Relaxed structures from a DFT study of these cases:
- an O vacancy with added H near the interface of HfO2 on GaN(0001)
- an O vacancy near the interface of HfO2 on GaN(0001)

They can include metastable forms and reference structures, such as a clean host or a free molecule. Learned potentials proposed many of the starting structures, and made any amorphous part.

A periodic cell (Ga75H5Hf36N75O72, charge +2, net moment 1 μB), relaxed in r2SCAN:
263
Lattice="11.4785 0 0 -0.4415 11.47 0 0.3635 -0.1144 23.3649" pbc="T T T"
N 6.742 0.467 0.082
N 8.976 2.664 0.15
N 5.787 3.481 0.103
N 2.574 4.091 0.101
N 10.28 7.908 0.051
N 1.01 10.312 0.063
N 0.634 1.77 0.179
N 11.011 4.773 0.157
N 4.867 6.466 0.188
N 7.01 8.684 0.197
N 4.157 9.403 0.176
N 8.026 5.686 0.282
N 1.838 7.081 0.252
N 9.366 11.008 0.261
N 3.687 1.069 0.359
Ga 8.846 9.137 0.65
Ga 0.548 8.49 0.715
Ga 8.505 0.904 0.806
Ga 7.559 3.851 0.823
Ga 4.384 4.651 0.76
Ga 9.852 6.156 0.817
Ga 5.844 10.122 0.828
Ga 2.816 10.676 0.751
Ga 0.143 0.053 0.897
Ga 5.421 1.709 0.855
Ga 2.292 2.302 0.948
Ga 10.75 3.001 0.882
Ga 1.25 5.31 0.888
Ga 6.654 6.917 0.965
Ga 3.558 7.704 0.955
N 0.508 8.476 2.708
N 8.89 9.216 2.678
N 2.73 10.746 2.742
N 0.076 0.035 2.817
N 8.473 0.83 2.757
N 5.389 1.615 2.795
N 10.678 3.079 2.834
N 7.576 3.885 2.782
N 4.44 4.648 2.75
N 1.354 5.384 2.822
N 9.781 6.171 2.777
N 5.82 10.047 2.784
N 2.284 2.34 2.864
N 6.67 6.929 2.863
N 3.575 7.707 2.864
Ga 6.714 0.341 3.424
Ga 3.623 1.05 3.413
Ga 8.899 2.601 3.429
Ga 5.796 3.405 3.411
Ga 2.701 4.136 3.448
Ga 11.073 4.877 3.448
Ga 8.025 5.661 3.441
Ga 4.891 6.413 3.441
Ga 1.786 7.188 3.414
Ga 10.215 7.973 3.367
Ga 7.141 8.749 3.391
Ga 4.056 9.506 3.417
Ga 0.974 10.229 3.406
Ga 9.328 10.983 3.384
Ga 0.51 1.816 3.471
N 10.2 7.964 5.342
N 6.696 0.318 5.373
N 3.598 1.062 5.369
N 0.489 1.828 5.413
N 8.886 2.6 5.391
N 5.799 3.383 5.369
N 2.693 4.133 5.398
N 11.073 4.889 5.402
N 8.003 5.668 5.393
N 4.899 6.431 5.384
N 1.795 7.184 5.375
N 7.124 8.735 5.354
N 4.037 9.488 5.371
N 0.942 10.239 5.372
N 9.321 11.006 5.353
Ga 11.522 0.037 6.003
Ga 8.456 0.812 6.018
Ga 5.366 1.585 5.976
Ga 2.263 2.332 5.993
Ga 10.645 3.108 6.037
Ga 7.568 3.881 6.011
Ga 4.466 4.648 5.991
Ga 1.357 5.405 6.018
Ga 9.769 6.189 6.01
Ga 6.668 6.959 5.989
Ga 3.564 7.707 5.987
Ga 0.475 8.459 6.004
Ga 8.882 9.232 6.008
Ga 5.801 10.002 5.996
Ga 2.709 10.749 5.999
N 5.362 1.577 7.928
N 4.46 4.648 7.934
N 3.546 7.703 7.949
N 11.509 0.049 7.97
N 8.445 0.811 7.988
N 2.248 2.324 7.951
N 10.642 3.107 8.015
N 7.57 3.885 7.983
N 1.343 5.391 7.988
N 9.761 6.187 7.972
N 6.647 6.974 7.951
N 0.46 8.449 7.966
N 8.872 9.241 7.974
N 5.781 10.004 7.952
N 2.697 10.745 7.959
Ga 3.599 1.066 8.534
Ga 5.778 3.365 8.523
Ga 2.7 4.112 8.527
Ga 6.671 0.303 8.591
Ga 0.488 1.818 8.604
Ga 8.88 2.585 8.619
Ga 11.046 4.902 8.635
Ga 7.981 5.712 8.552
Ga 4.877 6.439 8.556
Ga 1.789 7.183 8.586
Ga 10.17 7.966 8.638
Ga 7.105 8.757 8.615
Ga 4.03 9.47 8.584
Ga 0.916 10.237 8.551
Ga 9.317 11.006 8.648
N 3.621 1.064 10.488
N 5.771 3.37 10.466
N 2.72 4.078 10.472
N 7.947 5.755 10.499
N 4.837 6.439 10.514
N 0.915 10.221 10.494
N 6.663 0.312 10.557
N 0.508 1.804 10.615
N 8.857 2.59 10.641
N 1.758 7.145 10.572
N 10.146 7.975 10.605
N 7.085 8.798 10.573
N 4.021 9.459 10.556
N 9.323 11.023 10.626
N 11.02 4.898 10.651
Ga 7.528 3.962 10.962
Ga 2.682 10.747 11.03
Ga 5.361 1.604 11.108
Ga 2.309 2.311 11.087
Ga 4.463 4.643 11.077
Ga 1.381 5.305 11.069
Ga 6.599 7.026 11.099
Ga 0.44 8.469 11.12
Ga 11.546 -0.015 11.222
Ga 8.413 0.769 11.233
Ga 3.515 7.695 11.177
Ga 10.646 3.084 11.252
Ga 9.668 6.218 11.283
Ga 5.751 10.037 11.258
Ga 8.836 9.245 11.352
O 7.317 4.169 12.802
O 2.578 10.951 12.84
O 1.759 5.075 12.907
O 6.181 7.173 12.916
H 8.749 9.367 12.909
O 5.443 1.689 13.027
O 2.472 2.298 13.014
O 4.534 4.564 12.97
O 0.586 8.494 13.007
O 9.343 6.332 13.094
O 3.259 7.808 13.072
O 5.575 10.184 13.149
O -0.111 11.373 13.09
O 8.128 0.741 13.151
Hf 7.206 2.502 13.855
Hf 1.446 6.862 13.879
H 9.781 3.502 14.009
Hf 6.184 5.479 14.023
Hf 0.636 1.619 14.074
Hf 3.054 3.932 14.144
Hf 3.979 0.673 14.159
Hf 4.912 8.456 14.189
Hf 1.335 9.967 14.318
O 9.138 3.76 14.693
Hf 7.055 10.999 14.738
O 11.418 5.787 14.871
O 4.781 6.518 14.904
O 2.01 0.57 15.048
Hf 9.408 6.068 15.004
O 6.806 8.937 14.951
O 3.334 10.211 15.035
O 6.141 3.588 15.121
O 10.577 1.566 15.337
O 1.391 3.156 15.274
O 2.508 5.613 15.277
O 5.601 0.388 15.487
O 3.893 2.398 15.514
O 7.411 6.069 15.519
O 1.545 8.078 15.458
O 7.763 1.543 15.643
O -0.039 10 15.758
O 8.673 10.533 15.841
O 9.64 7.77 16.148
O 4.423 8.458 16.285
Hf 0.852 4.801 16.433
Hf 3.68 6.674 16.639
Hf 7.859 8.704 16.646
Hf 10.785 -0.03 16.681
Hf 9.243 2.802 16.683
Hf 5.831 2.148 16.78
Hf 4.319 10.414 16.924
O 9.226 4.984 16.959
O 5.019 5.281 17.143
O 6.376 10.168 17.077
Hf 2.503 2.11 17.208
Hf 0.063 8.402 17.189
O 2.513 4.303 17.438
O 0.811 1.107 17.519
O 7.387 3.229 17.489
O 11.165 3.574 17.48
Hf 7.091 5.303 17.59
O 0.315 6.333 17.59
O 3.5 0.39 17.732
O 7.031 7.36 17.922
O 9.749 1.28 17.951
O 1.796 8.819 18.006
O 4.378 2.686 18.239
O 10.647 10.028 18.152
O 6.005 0.705 18.261
O 3.414 6.655 18.68
O 8.242 9.457 18.663
Hf 10.257 5.424 18.795
O 4.495 9.663 18.797
Hf 3.966 4.657 18.917
Hf 11.41 2.144 19.167
O 8.319 5.633 19.194
O 10.216 7.507 19.164
Hf 6.457 10.443 19.165
O 1.924 2.617 19.278
O 5.977 4.718 19.29
O 10.002 3.58 19.636
Hf 2.911 8.621 19.596
Hf 4.366 0.926 19.724
Hf 7.988 7.547 19.813
Hf 9.718 10.325 19.93
O 11.419 0.452 20.307
O 8.415 0.055 20.374
O 6.477 8.831 20.438
O 2.591 10.51 20.368
O 5.584 2.34 20.748
O 1.649 4.946 20.743
O 5.361 11.364 20.731
O 1.487 7.581 20.821
O 4.127 4.655 21.017
O 11.398 9.649 20.971
O 10.225 5.752 21.053
O 4.062 7.652 21.079
O 9.12 8.708 21.101
O 2.936 1.383 21.231
Hf 6.214 4.332 21.228
O 11.562 2.761 21.271
O 7.962 3.244 21.285
O 6.912 6.405 21.299
Hf 10.946 7.669 21.251
Hf 7.167 1.228 21.47
Hf 1.991 3.168 21.548
Hf 1.132 11.174 21.47
Hf 9.95 3.84 21.694
Hf 2.782 6.25 21.706
Hf 5.776 7.995 22.096
H 9.756 10.982 22.611
H 3.989 1.057 22.709
H 8.251 5.803 22.658

A periodic cell (Ga75H5Hf36N75O72, charge +2, net moment 1 μB), relaxed in r2SCAN:
263
Lattice="11.4785 0 0 -0.4415 11.47 0 0.3635 -0.1144 23.3649" pbc="T T T"
N 10.293 7.931 0.038
N 1.015 10.347 0.033
N 6.756 0.498 0.071
N 5.819 3.525 0.1
N 2.592 4.135 0.099
N 11.073 4.808 0.137
N 0.662 1.857 0.192
N 9.011 2.711 0.179
N 4.891 6.53 0.245
N 7.022 8.725 0.201
N 4.17 9.45 0.193
N 9.386 11.051 0.237
N 8.051 5.72 0.293
N 1.865 7.112 0.267
N 3.707 1.114 0.364
Ga 8.862 9.173 0.637
Ga 4.423 4.701 0.743
Ga 0.563 8.514 0.703
Ga 2.826 10.719 0.743
Ga 8.52 0.945 0.796
Ga 5.448 1.755 0.849
Ga 7.578 3.89 0.837
Ga 9.883 6.176 0.808
Ga 5.86 10.159 0.839
Ga 0.163 0.112 0.868
Ga 10.768 3.066 0.914
Ga 1.286 5.353 0.921
Ga 2.332 2.351 0.984
Ga 6.681 6.96 0.98
Ga 3.571 7.752 0.98
N 4.462 4.681 2.749
N 0.525 8.51 2.701
N 8.91 9.251 2.669
N 2.745 10.783 2.738
N 0.097 0.078 2.794
N 8.493 0.864 2.75
N 5.412 1.649 2.792
N 7.597 3.918 2.791
N 1.378 5.418 2.846
N 9.807 6.198 2.772
N 5.84 10.083 2.793
N 2.309 2.376 2.885
N 10.7 3.119 2.853
N 6.698 6.964 2.877
N 3.593 7.747 2.886
Ga 6.737 0.376 3.429
Ga 3.65 1.079 3.42
Ga 8.917 2.632 3.436
Ga 5.816 3.438 3.416
Ga 8.05 5.694 3.448
Ga 4.913 6.446 3.443
Ga 1.804 7.228 3.425
Ga 10.232 8.005 3.361
Ga 7.163 8.786 3.397
Ga 4.074 9.545 3.425
Ga 0.988 10.265 3.399
Ga 9.349 11.018 3.376
Ga 0.53 1.849 3.479
Ga 2.731 4.175 3.464
Ga 11.095 4.915 3.467
N 10.216 7.991 5.339
N 9.34 11.035 5.348
N 6.719 0.346 5.377
N 3.622 1.087 5.374
N 0.509 1.854 5.419
N 8.905 2.625 5.396
N 5.82 3.409 5.374
N 2.715 4.161 5.409
N 11.091 4.916 5.414
N 8.023 5.694 5.4
N 4.919 6.457 5.388
N 1.812 7.213 5.381
N 7.143 8.766 5.36
N 4.058 9.519 5.378
N 0.959 10.268 5.366
Ga 11.539 0.062 6.005
Ga 8.476 0.839 6.028
Ga 5.391 1.611 5.986
Ga 2.286 2.356 5.998
Ga 10.662 3.133 6.046
Ga 7.589 3.906 6.021
Ga 4.49 4.675 5.999
Ga 1.376 5.432 6.024
Ga 9.787 6.217 6.019
Ga 6.688 6.988 5.994
Ga 3.584 7.734 5.988
Ga 0.49 8.486 6.002
Ga 8.901 9.261 6.012
Ga 5.821 10.033 6.006
Ga 2.727 10.775 6.003
N 5.389 1.596 7.936
N 4.482 4.667 7.938
N 3.562 7.722 7.949
N 11.523 0.065 7.97
N 8.464 0.836 8
N 2.272 2.341 7.955
N 10.657 3.124 8.021
N 7.59 3.904 7.992
N 1.359 5.408 7.989
N 9.776 6.206 7.978
N 6.663 6.998 7.955
N 0.473 8.467 7.963
N 8.885 9.263 7.979
N 5.801 10.03 7.964
N 2.716 10.765 7.963
Ga 3.629 1.085 8.539
Ga 5.799 3.383 8.537
Ga 2.719 4.134 8.522
Ga 0.933 10.252 8.544
Ga 6.696 0.325 8.617
Ga 0.507 1.836 8.6
Ga 8.898 2.607 8.644
Ga 11.062 4.918 8.642
Ga 7.995 5.733 8.559
Ga 4.894 6.459 8.559
Ga 1.803 7.2 8.582
Ga 10.183 7.985 8.64
Ga 7.12 8.777 8.629
Ga 4.05 9.486 8.586
Ga 9.331 11.027 8.656
N 3.661 1.077 10.495
N 5.789 3.386 10.477
N 2.736 4.096 10.466
N 7.955 5.777 10.501
N 4.845 6.451 10.514
N 0.933 10.223 10.485
N 6.695 0.329 10.589
N 0.536 1.809 10.602
N 1.766 7.151 10.563
N 10.155 7.986 10.605
N 7.093 8.813 10.591
N 4.038 9.465 10.559
N 9.335 11.038 10.636
N 8.873 2.612 10.674
N 11.035 4.905 10.651
Ga 2.337 2.324 11.049
Ga 7.538 3.988 10.986
Ga 2.701 10.758 11.01
Ga 4.478 4.656 11.078
Ga 1.393 5.312 11.068
Ga 6.603 7.039 11.118
Ga 0.451 8.472 11.113
Ga 11.565 -0.008 11.196
Ga 5.401 1.628 11.16
Ga 3.519 7.701 11.177
Ga 8.439 0.791 11.277
Ga 10.675 3.092 11.291
Ga 9.681 6.223 11.28
Ga 5.758 10.054 11.275
Ga 8.85 9.254 11.36
O 7.279 4.256 12.81
O 2.588 10.94 12.821
O 1.749 5.059 12.914
O 6.124 7.182 12.92
H 8.767 9.36 12.915
O 2.507 2.303 12.993
O 4.51 4.569 12.97
O 0.567 8.471 13.003
O 5.509 1.695 13.06
O 9.356 6.286 13.091
O 3.204 7.804 13.063
O -0.085 11.359 13.067
O 8.226 0.78 13.237
O 5.52 10.249 13.173
Hf 1.386 6.821 13.884
Hf 0.778 1.599 13.995
Hf 7.433 2.632 13.953
Hf 6.138 5.505 14.044
Hf 4.062 0.65 14.099
Hf 3.074 3.935 14.168
Hf 4.811 8.46 14.216
Hf 1.355 9.94 14.285
H 9.79 1.091 14.473
O 9.006 3.705 14.823
Hf 6.951 10.984 14.763
O 11.388 5.776 14.908
O 4.693 6.51 14.899
O 6.721 8.919 14.912
O 2.081 0.54 15.009
Hf 9.356 5.886 14.975
O 3.369 10.128 14.984
O 10.463 1.393 15.118
O 6.145 3.606 15.135
O 1.359 3.106 15.275
O 2.457 5.57 15.304
O 5.542 0.364 15.529
O 3.889 2.4 15.505
O 7.364 6.182 15.536
O 1.522 8.052 15.455
O 7.709 1.497 15.713
O -0.043 9.986 15.705
O 8.618 10.451 15.775
O 9.612 7.686 16.143
O 4.376 8.404 16.322
Hf 0.814 4.752 16.455
Hf 7.8 8.575 16.565
Hf 9.116 2.843 16.727
Hf 3.64 6.613 16.674
Hf 10.249 11.305 16.69
Hf 5.757 2.154 16.762
Hf 4.278 10.37 16.926
O 9.112 4.991 17.031
O 6.347 10.131 17.039
O 4.945 5.213 17.137
Hf 0.043 8.332 17.093
Hf 2.443 2.034 17.176
O 0.689 1.078 17.313
O 11.068 3.521 17.418
O 7.303 3.21 17.548
O 2.438 4.269 17.505
Hf 6.999 5.291 17.615
O 0.246 6.281 17.614
O 3.437 0.331 17.703
O 9.691 1.204 17.899
O 6.97 7.33 17.948
O 1.741 8.719 18.019
O 10.624 9.933 18.111
O 5.926 0.658 18.241
O 4.318 2.658 18.262
O 8.208 9.413 18.62
O 3.433 6.629 18.733
Hf 10.172 5.389 18.803
O 4.463 9.58 18.78
Hf 3.856 4.628 19.044
Hf 11.334 2.048 19.087
Hf 6.417 10.4 19.128
O 1.843 2.354 19.164
O 10.102 7.445 19.21
O 5.901 4.677 19.267
O 8.225 5.569 19.275
O 9.961 3.515 19.591
Hf 2.877 8.565 19.596
Hf 4.324 0.942 19.689
Hf 7.945 7.526 19.814
Hf 9.666 10.243 19.902
O 8.372 -0.002 20.341
O 11.353 0.382 20.276
O 2.572 10.485 20.322
O 6.443 8.819 20.437
O 2.041 4.697 20.54
O 5.307 11.343 20.692
O 5.533 2.339 20.75
O 1.442 7.384 20.797
O 11.426 9.558 20.874
O 10.284 5.661 21.04
O 4.354 4.894 21.148
O 9.092 8.696 21.119
O 11.52 2.709 21.218
Hf 6.293 4.359 21.179
Hf 10.924 7.612 21.239
O 3.994 7.707 21.174
O 2.875 1.36 21.256
O 7.984 3.133 21.267
O 6.922 6.424 21.342
Hf 7.116 1.181 21.43
Hf 1.102 11.103 21.404
Hf 1.91 3.05 21.665
Hf 9.921 3.769 21.67
Hf 2.828 6.199 21.739
Hf 5.765 8.02 22.125
H 9.754 11.033 22.587
H 4 1.097 22.716
H 8.269 5.835 22.669

A periodic cell (Ga75H5Hf36N75O72, charge +2, net moment 1 μB), relaxed in r2SCAN:
263
Lattice="11.4785 0 0 -0.4415 11.47 0 0.3635 -0.1144 23.3649" pbc="T T T"
N 6.734 0.464 0.084
N 8.959 2.651 0.136
N 5.774 3.471 0.103
N 2.575 4.083 0.084
N 10.277 7.908 0.063
N 1.009 10.299 0.08
N 0.617 1.744 0.187
N 10.986 4.767 0.17
N 4.855 6.456 0.163
N 1.829 7.079 0.241
N 7.001 8.681 0.191
N 4.147 9.394 0.168
N 8.015 5.683 0.274
N 9.357 10.997 0.268
N 3.679 1.055 0.37
Ga 0.547 8.483 0.729
Ga 8.833 9.133 0.653
Ga 8.496 0.892 0.809
Ga 7.545 3.846 0.813
Ga 4.373 4.642 0.756
Ga 9.838 6.153 0.824
Ga 5.835 10.117 0.821
Ga 2.812 10.665 0.764
Ga 0.133 0.037 0.906
Ga 5.41 1.702 0.856
Ga 2.277 2.295 0.929
Ga 10.741 2.983 0.872
Ga 1.241 5.3 0.864
Ga 6.638 6.913 0.949
Ga 3.552 7.692 0.946
N 4.429 4.641 2.746
N 0.499 8.463 2.714
N 8.877 9.205 2.68
N 2.72 10.734 2.749
N 0.065 0.02 2.825
N 8.461 0.819 2.758
N 5.377 1.607 2.794
N 10.666 3.067 2.826
N 7.563 3.878 2.772
N 1.344 5.375 2.805
N 9.767 6.164 2.779
N 5.806 10.037 2.778
N 2.272 2.332 2.853
N 6.655 6.919 2.851
N 3.565 7.697 2.856
Ga 6.698 0.331 3.419
Ga 3.61 1.043 3.406
Ga 8.886 2.595 3.416
Ga 5.784 3.396 3.405
Ga 2.688 4.127 3.437
Ga 11.065 4.867 3.433
Ga 8.01 5.653 3.433
Ga 4.879 6.403 3.438
Ga 1.778 7.173 3.411
Ga 10.204 7.964 3.366
Ga 7.125 8.738 3.384
Ga 4.046 9.493 3.418
Ga 0.964 10.216 3.409
Ga 9.315 10.972 3.385
Ga 0.5 1.806 3.463
N 10.191 7.953 5.338
N 7.106 8.722 5.348
N 6.674 0.305 5.367
N 3.583 1.05 5.362
N 0.477 1.816 5.408
N 8.87 2.593 5.375
N 5.783 3.372 5.364
N 2.68 4.123 5.389
N 11.065 4.88 5.389
N 7.989 5.658 5.386
N 4.885 6.42 5.382
N 1.786 7.173 5.373
N 4.023 9.476 5.372
N 0.93 10.226 5.372
N 9.305 10.993 5.354
Ga 11.511 0.024 5.995
Ga 8.434 0.808 5.994
Ga 5.347 1.575 5.976
Ga 2.255 2.322 5.983
Ga 10.628 3.1 6.016
Ga 7.552 3.87 6.001
Ga 4.451 4.637 5.987
Ga 1.348 5.393 6.014
Ga 9.759 6.178 5.998
Ga 6.655 6.946 5.986
Ga 3.553 7.696 5.992
Ga 0.465 8.446 6.001
Ga 8.866 9.212 5.996
Ga 5.786 9.99 5.995
Ga 2.695 10.74 5.996
N 5.336 1.564 7.929
N 2.242 2.313 7.94
N 4.445 4.636 7.929
N 6.636 6.955 7.949
N 11.493 0.032 7.968
N 8.414 0.812 7.955
N 10.621 3.1 7.99
N 7.553 3.87 7.97
N 1.337 5.381 7.988
N 9.754 6.177 7.96
N 3.535 7.695 7.959
N 0.451 8.437 7.966
N 8.852 9.21 7.96
N 5.764 9.991 7.955
N 2.677 10.735 7.954
Ga 5.761 3.352 8.522
Ga 2.69 4.097 8.529
Ga 7.978 5.69 8.539
Ga 6.652 0.296 8.584
Ga 3.579 1.047 8.552
Ga 0.476 1.823 8.559
Ga 8.863 2.574 8.604
Ga 11.036 4.888 8.619
Ga 4.867 6.422 8.553
Ga 1.777 7.173 8.594
Ga 10.166 7.951 8.636
Ga 7.085 8.737 8.611
Ga 4.007 9.471 8.59
Ga 0.909 10.219 8.552
Ga 9.269 10.992 8.58
N 6.647 0.306 10.548
N 3.594 1.034 10.51
N 5.753 3.358 10.462
N 2.705 4.057 10.479
N 7.964 5.72 10.482
N 4.84 6.416 10.512
N 0.888 10.214 10.515
N 9.245 11.006 10.535
N 0.492 1.811 10.558
N 8.843 2.575 10.625
N 11.018 4.882 10.623
N 1.75 7.144 10.587
N 10.15 7.96 10.61
N 7.059 8.769 10.582
N 3.987 9.474 10.561
Ga 11.467 0.01 11.01
Ga 7.508 3.937 10.968
Ga 5.348 1.597 11.133
Ga 2.285 2.286 11.092
Ga 4.45 4.623 11.087
Ga 1.366 5.297 11.051
Ga 6.618 6.968 11.074
Ga 2.645 10.738 11.116
Ga 8.38 0.771 11.226
Ga 10.627 3.08 11.24
Ga 3.526 7.69 11.158
Ga 0.435 8.462 11.177
Ga 5.726 10.042 11.238
Ga 9.678 6.189 11.282
Ga 8.823 9.231 11.296
O 7.318 4.144 12.799
O 11.273 0.042 12.911
O 1.736 5.066 12.892
O 6.337 7.013 12.916
H 8.849 9.427 12.857
O 5.401 1.609 12.989
O 2.379 2.201 13.038
O 4.483 4.51 12.984
O 3.397 7.801 13.027
O 2.439 10.936 12.951
O 9.441 6.257 13.095
O 0.657 8.498 13.08
O 5.554 10.169 13.141
O 8.202 0.762 13.192
H 10.042 11.005 13.162
Hf 1.559 6.853 13.87
Hf 7.724 2.61 14.014
Hf 5.211 8.337 14.037
Hf 4.013 0.755 14.094
Hf 0.389 1.78 14.067
Hf 2.967 3.889 14.123
Hf 6.154 5.302 14.082
Hf 1.421 9.875 14.526
O 9.153 3.757 14.823
O 4.817 6.506 14.869
O 7.02 8.938 14.875
Hf 7.095 11.029 14.853
Hf 9.442 5.926 14.996
O 0.025 5.965 14.969
O 1.271 0.388 15.072
O 1.199 3.263 15.142
O 6.184 3.446 15.076
O 2.576 5.552 15.295
O 10.452 1.606 15.394
O 2.024 8.03 15.416
O 3.078 10.619 15.359
O 5.632 0.445 15.462
O 3.7 2.317 15.481
O 7.433 5.982 15.502
O 7.826 1.507 15.78
O -0.055 9.647 15.848
O 8.82 10.57 15.816
O 4.566 8.656 16.039
O 9.635 7.655 16.252
Hf 0.897 4.843 16.467
Hf 3.688 6.933 16.494
Hf 11.057 -0.042 16.575
Hf 7.977 8.748 16.638
Hf 5.931 2.177 16.775
Hf 9.323 2.816 16.79
Hf 4.384 10.536 16.926
O 9.296 4.997 17.036
O 6.484 10.259 16.981
O 5.068 5.391 17.09
Hf 2.578 2.138 17.355
O 2.536 4.242 17.439
Hf 11.405 8.321 17.444
O 7.422 3.273 17.52
O 11.243 3.58 17.533
O 0.905 1.122 17.604
Hf 7.135 5.368 17.582
O 0.378 6.29 17.726
O 3.533 0.422 17.892
O 7.066 7.425 17.898
O 9.892 1.227 17.975
O 1.764 8.81 17.995
O 6.025 0.695 18.242
O 4.464 2.743 18.226
O 10.672 10.103 18.192
O 3.431 6.745 18.53
O 8.274 9.498 18.676
O 4.566 9.628 18.728
Hf 4.052 4.777 18.782
Hf 10.286 5.409 18.847
Hf 6.497 10.475 19.143
Hf 11.418 2.136 19.204
O 8.348 5.701 19.207
O 10.254 7.558 19.157
O 6.027 4.773 19.28
O 1.959 2.647 19.361
O 9.974 3.559 19.644
Hf 2.933 8.652 19.551
Hf 4.399 0.961 19.782
Hf 7.994 7.597 19.817
Hf 9.737 10.397 19.946
O 8.435 0.11 20.382
O 11.464 0.481 20.381
O 6.494 8.882 20.447
O 2.645 10.506 20.392
O 5.847 -0.083 20.724
O 5.608 2.375 20.759
O 1.561 5.015 20.813
O 1.505 7.631 20.798
O 4.085 4.688 20.921
O 4.084 7.645 21.009
O 11.412 9.671 20.98
O 10.225 5.782 21.057
O 9.146 8.735 21.096
Hf 6.189 4.374 21.217
O 2.968 1.381 21.267
O 11.573 2.808 21.288
O 7.95 3.307 21.301
O 6.908 6.442 21.292
Hf 10.964 7.701 21.282
Hf 7.192 1.274 21.491
Hf 2.017 3.21 21.491
Hf 1.176 11.173 21.496
Hf 9.95 3.865 21.714
Hf 2.774 6.282 21.683
Hf 5.764 8.014 22.076
H 8.246 5.804 22.649
H 9.759 10.972 22.62
H 3.979 1.042 22.72
